First-principles data

## RP-structured Ba₂ZrO₄, (001) film at -2% biaxial strain, space group Cmce, the ideal Ruddlesden-Popper cell's axes a ≤ b
LDA results
remark: the same calculation in r2SCAN+rVV10 missed its lab check; r2SCAN+rVV10 missed a lab check of how strain shifts anatase's soft mode
soft-mode frequency along the a axis: 116 cm^-1
soft-mode wavenumber along b: 116 cm^-1
c-axis soft-mode frequency: 160 cm^-1
relative weight of the soft mode in the phonon part of the permittivity (E ∥ a): 0.28
proportion of the ionic dielectric response along b arising from the soft phonon: 0.28
fraction of the c-axis ionic permittivity due to the soft mode: 0.50

## the aqueous cleavage of the Si-N bond of Si(NH2)3-NHBH2 (a cluster model of SiBN) by HF with H3O⁺, 3 further explicit waters, etchant at 1 mol/L, its parts already together, associative path
PBE0-D3(BJ)/SMD//B3LYP-D4 results
remark: this method missed its lab check; probably overstates the barrier, as another protonated group would leave first; ωB97M-V's Si-N barriers are far below those from measured etch rates
maximum Gibbs energy rise from the reactants or any minimum to a later transition state at 25 °C: 115.3 kJ/mol
common logarithm of the transition-state theory (TST) rate per bond per second with 1 molar pre-associated etchant at 25 °C: -7.4

## amorphous SiOₓ with x = 1.5 (modelled as Si44O66), reaction Si-O + HF → Si-F + H-O of one molecule with one Si-O bond, at one 1.64 Å bond picked as typical, with the attacked Si bonded to 4 O, and the leaving O to 2 Si at an angle of 124° to the bond
PBE0-D3(BJ) on r²SCAN+rVV10 geometries results
remark: the glass is a bond-switching model; the highest of 2 saddles
calculated Γ-point band gap of the cell at the transition state: 5.00 eV

## reaction Al(EtCp)(CH3)2* → Al(EtCp)(CH3)* + CH3* on Al-terminated RuAl(100)
harmonic transition-state theory on r²SCAN+rVV10//rev-vdW-DF2 results
remark: the same calculation in rev-vdW-DF2 missed its lab check on barriers
log10 kf(200 °C) in s⁻¹: 3.0
log10 kf(300 °C) in s⁻¹: 4.9
log10 kf(400 °C) in s⁻¹: 6.2
log₁₀(k_−1/s⁻¹), reverse step, per site with θ = 1 for each reacting adsorbate, T = 300 °C: 6.5
log10 of the reactive sticking probability at 300 °C: -0.2

## amorphous HfO₂ with 6.7 OH/nm², reaction OH* + imidazole → N2C3H3* + H2O, simulation cell cross-section 1.19 nm²
r²SCAN+rVV10 results
remark: not checked against measurements; one patch of a glass that a learned potential made; other bonds change too
reaction energy to the fully separated products, referenced to the separated reactants: 1.08 eV
desorption energy E_des of the gas-phase product: 2.02 eV

## Ru (P6₃/mmc), scandium on a ruthenium site at a coherent twin boundary (CTB) on (101̄1)
r2SCAN results
remark: not checked against measurements; the reference site may not be converged
E_seg at the tighter in-plane site of the fault, negative for binding: 0.123 eV
E_seg at the most stable site near the fault, negative for binding: -0.455 eV

## Ge-I, substitutional nitrogen, at the measured lattice, charge 0, spin 1/2, about C3v symmetry, nucleus: N with 4 Ge at 2.10 to 2.13 Å, part of the defect, 2.12 Å from the atom with the most spin
HSE06 results
remark: probably depends on the cell's size; sensitive to the k-mesh
isotropic part of the nitrogen-14 hyperfine tensor: 194 MHz
¹⁴N dipolar HFCC A_dip (A∥ = A_iso + 2A_dip): 0.59 MHz
CQ(¹⁴N): 0.16 MHz
asymmetry of the EFG tensor: 0.00
net spin within the atom's Voronoi cell: 0.072 electrons
integrated s spin density inside the atomic PAW sphere: 0.057 electrons

## TaCl₅ adsorbed on Si₀.₅Ge₀.₅(100) with OH on the Si and H on the Ge of each dimer, on alternate sides of the row, non-dissociative adsorption, θ = 0.82 nm⁻²
rev-vdW-DF2//r²SCAN+rVV10 results
remark: not checked against measurements; one random arrangement of the alloy
binding energy to the surface (negative if bound): -1.23 eV

## antipolar Pbca ZrO₂ (100) slab in vacuum (5 cation layers), clean slab, indexed to a 10.1 × 5.3 × 5.1 Å bulk cell
r²SCAN+rVV10 results
remark: not checked against measurements; it may have no barrier to the lower form; only metastable
γ_surf (mean of both faces): 2.2 J m-2
energy with respect to the bulk monoclinic (P21/c) phase: 755.3 meV per cation
relative energy (vs. this slab's lowest-energy structure found): 5 meV per cation
magnitude of the vacuum-level offset between the two faces: 0.06 eV

## amorphous InGaZnO_x (In/Ga/Zn molar ratio 1/1/4), O atom (bonded to 1 Ga and 3 Zn; 2.81 Å from the defect) at interstitial H (charge -1; as H on metal; nearest metals Zn at 1.7 Å, Zn at 1.8 Å, Zn at 2.2 Å, Zn at 2.7 Å and Zn at 2.9 Å)
LAK on r²SCAN geometries results
remark: such values missed their lab check; a learned potential made the glass; usually not the lowest form at this charge
¹⁷O C_Q: -1.28 MHz

## Si(100)-(2×1), with one OH and one H on each dimer, and every OH on the same side of the row, Mg atom (bonded to 10 C, and to O of the surface) of intact adsorbed MgCp2, coverage 0.85 per nm²
HSE06 ΔSCF on r²SCAN+rVV10 geometries results
remark: not checked against measurements
core-level Mg 2p3/2 binding-energy shift (relative to Mg bonded to 10 C in gaseous MgCp2): -1.24 eV

## YPdPb (P6̄2m), r²SCAN geometry
LAK + Boltzmann transport with a constant relaxation time results
remark: the same calculation in r2SCAN missed its lab check on Hall coefficients for a constant mean free path; so anisotropic that a polycrystal's value can lie far from the mean
low-field ordinary Hall constant at 295 K for a field applied along the a direction (positive if hole-like): -0.237 ×10⁻¹⁰ m³/C
low-field ordinary Hall coeff. (295 K, B ∥ c, n-type negative): 24.5 ×10⁻¹⁰ m³/C
295 K ordinary Hall coeff. (low field, avg. over directions, − for electrons, + for holes): 8.00 ×10⁻¹⁰ m³/C

## rutile modification of TiO₂, single-domain (001) film, 50% of the misfit to RuO₂ accommodated elastically, P42/mnm structure, referred to ideal rutile axes a ≤ b, 0 K, constant-strain conditions
LDA results
remark: the same calculation in r2SCAN+rVV10 missed its lab check; functionals disagree over twofold along one direction; undoped rutile TiO2 comes out much too soft
mean static relative permittivity: 184
static relative permittivity along the film normal: 242
static dielectric constant along a: 155
static dielectric tensor component εbb: 155
c-axis static κ: 242

## the Os-rich antiphase boundary on (2 1 0) with displacement vector 1/2[1 -1 1] in CsCl-type OsAl
PBEsol + Landauer transport results
remark: the same calculation in r2SCAN missed its lab check on pure metals' clean boundaries
specific resistance (resistance × area): 1.79 fΩ m²
mean electron reflection probability: 70.6 %
specific Landauer conductance (per unit area): 0.3956 ×10¹⁵ S/m²

## a-InGaZnO₄, In atom (bonded to 5 O; 3.78 Å from the defect) at an O vacancy holding one H (charge -1; as H on metal; the missing O was bonded to 1 In, 1 Ga and 1 Zn; nearest metals In at 1.5 Å, Ga at 1.6 Å, Ga at 2.6 Å, Ga at 3.5 Å and Ga at 3.6 Å)
HSE06 on r²SCAN geometries results
remark: such values missed their lab check, which had only other elements; a learned potential made the glass; the structure isn't a minimum in HSE06; metals trap two of the electrons, and in HSE06 such forms are almost never as stable as charge +1
¹¹⁵In nuclear quadrupole coupling constant (C_Q): 263 MHz

## dissociation step *Si(CH₃)₂(OH) → *Si(CH₃)₂ + *OH on the (110) facet of Mo
r²SCAN+rVV10//rev-vdW-DF2 results
remark: the same calculation in rev-vdW-DF2 missed its lab check
forward barrier Ea,fwd, referenced to the adsorbed reactant: 0.53 eV